First-principles data

Compound & Case & Theory & Remark & Result \\
\hline
Ti diffusion along the Σ5 (210)[001] symmetric tilt grain boundary in fcc Cu & - & RPBE & the same calculation in r2SCAN missed its lab check & energy of Ti in the substitutional position above its ground-state configuration there 0.00 eV; relative energy of the substitutional Ti–vacancy pair on Cu sites, referenced to the most stable Ti state there 0.05 eV; ΔE$_{int}$ for Ti (interstitial or interstitialcy, relative to the most stable Ti state there) 0.11 eV \\
Ti interfacial diffusion along the coincidence boundary between Cu(111) and 3C-SiC(111) terminated by Si & commensurate 13:9 interface supercell, rotated 13.9°, SiC strained -1.4%/-1.4% & GGA-PBEsol & the same calculation in r2SCAN missed its lab check; an idealized interface & energy of Ti in the substitutional position above its ground-state configuration there 0.00 eV; relative energy of the substitutional Ti–vacancy pair on Cu sites, referenced to the most stable Ti state there 1.02 eV \\